Compound, System, Functional, Remark, Result
isolated neutral Na–Pt atom pair, for the lowest-energy unrestricted determinant found, scalar-relativistic LDA, unlike r2SCAN's, N_α − N_β at R = 0.7 Å 3
isolated neutral Na–K atom pair, for the lowest-energy unrestricted determinant found, scalar-relativistic r2SCAN, -, N_α − N_β at R = 1 Å 0.00; N_α − N_β at R = 1.1 Å 0.00; N_α − N_β at R = 1.2 Å 0.00; N_α − N_β at R = 1.3 Å 0.00; N_α − N_β at R = 1.4 Å 0.00; N_α − N_β at R = 1.5 Å 0.00
an isolated pair of neutral Ca and Ta atoms, "lowest electronic state found, spin-unrestricted", scalar-relativistic r2SCAN, -, N_α − N_β at R = 0.3 Å 1; N_α − N_β at R = 0.35 Å 1; N_α − N_β at R = 0.4 Å 1; N_α − N_β at R = 0.45 Å 1; N_α − N_β at R = 0.5 Å 1; N_α − N_β at R = 0.6 Å 1
an isolated pair of neutral N and Ta atoms, "lowest electronic state found, spin-unrestricted", scalar-relativistic LDA, unlike r2SCAN's, N_α − N_β at R = 0.5 Å 0.00; N_α − N_β at R = 0.8 Å 2; N_α − N_β at R = 1.2 Å 0.00
isolated neutral C–Ne atom pair, for the lowest-energy unrestricted determinant found, scalar-relativistic r2SCAN, -, N_α − N_β at R = 0.07 Å 2; N_α − N_β at R = 0.1 Å 2; N_α − N_β at R = 0.125 Å 2; N_α − N_β at R = 0.15 Å 2; N_α − N_β at R = 0.2 Å 2; N_α − N_β at R = 0.3 Å 2
isolated neutral Mo–Os atom pair, for the lowest-energy unrestricted determinant found, scalar-relativistic PBE0, unlike r2SCAN's, N_α − N_β at R = 0.6 Å 2; N_α − N_β at R = 1.2 Å 2
isolated neutral Cu–Sb atom pair, for the lowest-energy unrestricted determinant found, scalar-relativistic PBE0, unlike r2SCAN's, N_α − N_β at R = 0.4 Å 0.00
isolated neutral Pd–Hg atom pair, for the lowest-energy unrestricted determinant found, scalar-relativistic ωB97M-V, unlike r2SCAN's, N_α − N_β at R = 0.5 Å 2; N_α − N_β at R = 1 Å 0.00
isolated neutral Ag–Tl atom pair, for the lowest-energy unrestricted determinant found, scalar-relativistic ωB97M-V, unlike r2SCAN's, N_α − N_β at R = 1.6 Å 0.00
isolated neutral H–Ga atom pair, for the lowest-energy unrestricted determinant found, scalar-relativistic r2SCAN, -, N_α − N_β at R = 1.2 Å 0.00; N_α − N_β at R = 1.3 Å 0.00
an isolated pair of neutral F and Se atoms, "lowest electronic state found, spin-unrestricted", scalar-relativistic r2SCAN, -, N_α − N_β at R = 0.15 Å 1; N_α − N_β at R = 0.2 Å 1; N_α − N_β at R = 0.25 Å 1; N_α − N_β at R = 0.3 Å 1; N_α − N_β at R = 0.35 Å 1; N_α − N_β at R = 0.4 Å 1
isolated neutral Se–Tl atom pair, for the lowest-energy unrestricted determinant found, scalar-relativistic r2SCAN, -, N_α − N_β at R = 1.5 Å 1; N_α − N_β at R = 1.6 Å 1; N_α − N_β at R = 1.8 Å 1; N_α − N_β at R = 2 Å 1; N_α − N_β at R = 2.2 Å 1
an isolated pair of neutral P and Fe atoms, "lowest electronic state found, spin-unrestricted", scalar-relativistic Hartree-Fock, unlike r2SCAN's, N_α − N_β at R = 0.9 Å 3; N_α − N_β at R = 1 Å 5; N_α − N_β at R = 1.1 Å 5; N_α − N_β at R = 1.2 Å 5; N_α − N_β at R = 1.3 Å 5; N_α − N_β at R = 1.4 Å 5
isolated neutral Na–Tl atom pair, for the lowest-energy unrestricted determinant found, scalar-relativistic ωB97M-V, unlike r2SCAN's, N_α − N_β at R = 2.4 Å 0.00; N_α − N_β at R = 2.6 Å 0.00; N_α − N_β at R = 2.8 Å 0.00
isolated neutral Ta–Ir atom pair, for the lowest-energy unrestricted determinant found, scalar-relativistic Hartree-Fock, unlike r2SCAN's, N_α − N_β at R = 1.3 Å 4; N_α − N_β at R = 1.4 Å 2; N_α − N_β at R = 1.5 Å 2; N_α − N_β at R = 1.6 Å 2
isolated neutral Br–La atom pair, for the lowest-energy unrestricted determinant found, scalar-relativistic LDA, unlike r2SCAN's, N_α − N_β at R = 2.2 Å 0.00; N_α − N_β at R = 2.4 Å 0.00
an isolated pair of neutral V and Se atoms, "lowest electronic state found, spin-unrestricted", scalar-relativistic r2SCAN, -, N_α − N_β at R = 2 Å 3
isolated neutral Ar–Cu atom pair, for the lowest-energy unrestricted determinant found, scalar-relativistic r2SCAN, -, N_α − N_β at R = 1.1 Å 1; N_α − N_β at R = 1.2 Å 1; N_α − N_β at R = 1.3 Å 1; N_α − N_β at R = 1.4 Å 1; N_α − N_β at R = 1.5 Å 1; N_α − N_β at R = 1.6 Å 1
isolated neutral Ag–Au atom pair, for the lowest-energy unrestricted determinant found, scalar-relativistic Hartree-Fock, unlike r2SCAN's, N_α − N_β at R = 1.2 Å 4; N_α − N_β at R = 1.3 Å 2
isolated neutral Ne–Al atom pair, for the lowest-energy unrestricted determinant found, scalar-relativistic r2SCAN, the basis may hold a barely bound electron too tightly, N_α − N_β at R = 0.125 Å 1
isolated neutral Si–Tl atom pair, for the lowest-energy unrestricted determinant found, scalar-relativistic r2SCAN, -, N_α − N_β at R = 1.2 Å 1; N_α − N_β at R = 1.3 Å 1; N_α − N_β at R = 1.4 Å 1; N_α − N_β at R = 1.5 Å 1; N_α − N_β at R = 1.6 Å 1; N_α − N_β at R = 1.8 Å 1
isolated neutral K–Pb atom pair, for the lowest-energy unrestricted determinant found, scalar-relativistic r2SCAN, -, N_α − N_β at R = 2.2 Å 3; N_α − N_β at R = 2.4 Å 3; N_α − N_β at R = 2.6 Å 3; N_α − N_β at R = 2.8 Å 3
isolated neutral In–Ba atom pair, for the lowest-energy unrestricted determinant found, scalar-relativistic r2SCAN, -, N_α − N_β at R = 1 Å 1; N_α − N_β at R = 1.1 Å 1; N_α − N_β at R = 1.2 Å 1; N_α − N_β at R = 1.3 Å 1; N_α − N_β at R = 1.4 Å 1; N_α − N_β at R = 1.5 Å 1
isolated neutral Kr–Sr atom pair, for the lowest-energy unrestricted determinant found, scalar-relativistic CCSD(T), "less sure, as one determinant describes the pair poorly; unlike r2SCAN's", N_α − N_β at R = 1.2 Å 2
isolated neutral Mg–Nb atom pair, for the lowest-energy unrestricted determinant found, scalar-relativistic LDA, unlike r2SCAN's, N_α − N_β at R = 0.45 Å 1; N_α − N_β at R = 1.4 Å 1; N_α − N_β at R = 1.6 Å 1
an isolated pair of neutral Pd and Sn atoms, "lowest electronic state found, spin-unrestricted", scalar-relativistic MP2, unlike r2SCAN's, N_α − N_β at R = 1.5 Å 0.00
isolated neutral Ar–Ti atom pair, for the lowest-energy unrestricted determinant found, scalar-relativistic ωB97M-V, unlike r2SCAN's, N_α − N_β at R = 2.8 Å 2; N_α − N_β at R = 3 Å 2
isolated neutral Ga–Re atom pair, for the lowest-energy unrestricted determinant found, scalar-relativistic MP2, unlike r2SCAN's, N_α − N_β at R = 1.2 Å 0.00
isolated neutral Pt–Au atom pair, for the lowest-energy unrestricted determinant found, scalar-relativistic MP2, unlike r2SCAN's, N_α − N_β at R = 1.2 Å 5; N_α − N_β at R = 1.3 Å 3
an isolated pair of neutral Co and Pb atoms, "lowest electronic state found, spin-unrestricted", scalar-relativistic PBE0, unlike r2SCAN's, N_α − N_β at R = 1.6 Å 3
isolated neutral Cu–In atom pair, for the lowest-energy unrestricted determinant found, scalar-relativistic r2SCAN, -, N_α − N_β at R = 1.3 Å 2; N_α − N_β at R = 1.4 Å 2; N_α − N_β at R = 1.5 Å 2; N_α − N_β at R = 1.6 Å 0.00; N_α − N_β at R = 1.8 Å 0.00; N_α − N_β at R = 2 Å 0.00
isolated neutral Rb–Re atom pair, for the lowest-energy unrestricted determinant found, scalar-relativistic r2SCAN, -, N_α − N_β at R = 0.35 Å 2; N_α − N_β at R = 0.4 Å 0.00; N_α − N_β at R = 0.45 Å 0.00; N_α − N_β at R = 0.5 Å 0.00; N_α − N_β at R = 0.6 Å 0.00; N_α − N_β at R = 0.7 Å 0.00